Within HSE06, PdS2F (C2221) is found to have a volume of 16.5 Å³ per atom.
Within r²SCAN-L, Sr2ScLaIr (P4/mmm) is found to have a volume of 38.2 Å³ per atom.
Within PBEsol, Sc2HfTe4 (Cmmm) (biaxially strained by +2% in the (001) plane) is found to have a volume of 27.5 Å³ per atom.
Within optB86b-vdW, NbMoCN (R3m) (pressurized to 5 GPa) is found to have a volume of 10.7 Å³ per atom.
NbRuIrCo (Pmmm) was studied in SevenNet-l3i5 (machine-learned potential), where its volume equals 14.3 Å³ per atom.
Within r²SCAN+rVV10, BeZn2O3 (Imm2) is found to have a volume of 9.8 Å³ per atom.
Within optB86b-vdW, Cu5InTe (P4/mmm) is found to have a volume of 16.0 Å³ per atom.
BeAu2Br4 (I-42m) was studied in HSE06, where its volume equals 29.3 Å³ per atom.